When Co₄Ga₃Ge (space group P4/mmm) is calculated with HSE12s, the total magnetic moment per atom is 0.97 μB per atom.

We ran r²SCAN+rVV10 on MnPbSeTe (space group Pmn2₁) (remark: not the ground state) and found that its total magnetic moment per atom is 1.25 μB per atom.